rhombohedral HfThSrBaO6 (R3) by r2SCAN -> net spin moment 0.0 μ_B/atom
fluorite-type ScH2 (Fm-3m) by PBEsol -> net spin moment 0.0 μ_B/atom
alpha-zirconium nitride iodide by r2SCAN+D4 -> net spin moment 0.0 μ_B/atom
cubic BeCo2Ta3 (Fd-3m) by r2SCAN -> net spin moment 0.0 μ_B/atom
cubic Cr3Zn4O13 (P-43m) by r2SCAN+U -> net spin moment 0.0 μ_B/atom
orthorhombic NiTmCaGe3 (Pmmn) by r2SCAN (remark: 4f moments left out) -> net spin moment 0.0 μ_B/atom
LiDyO2 (Pnma) by r2SCAN (remark: 4f moments left out) -> net spin moment 0.0 μ_B/atom
Ag3F8 (P-1) by HSE06 -> net spin moment 0.1 μ_B/atom
tetragonal InScTl2Se4 (I-42m) by r2SCAN+rVV10 -> net spin moment 0.0 μ_B/atom
tetragonal Pd5Rh4V2Mg (P4/mmm) by r2SCAN -> net spin moment 0.0 μ_B/atom
Na2Nb3Tc3Te6 (P-6) by r2SCAN+rVV10 -> net spin moment 0.0 μ_B/atom
monoclinic TaInSr2O6 (C2) by r2SCAN -> net spin moment 0.0 μ_B/atom
orthorhombic PtKCsP2 (Pmma) by r2SCAN -> net spin moment 0.0 μ_B/atom
BeSi(PO4)2 (C2) by r2SCAN -> net spin moment 0.0 μ_B/atom
hexagonal ZnYbSi (P63/mmc) by HSE06 -> net spin moment 0.0 μ_B/atom
monoclinic HgK2Se2 (C2/m) by r2SCAN+rVV10 -> net spin moment 0.0 μ_B/atom